We ran ωB97M-V//ωB97X-D3(BJ) on gaseous Co(EtCp)F⁺ (triplet, cation of: (ethylcyclopentadienyl)fluorocobalt) (remark: a ground state's spin is unsure; spin-contaminated) and found that its relative electronic energy of the singlet (triplet = 0) is 0.17 eV and its ΔE_elec (quintet − triplet) is 0.34 eV.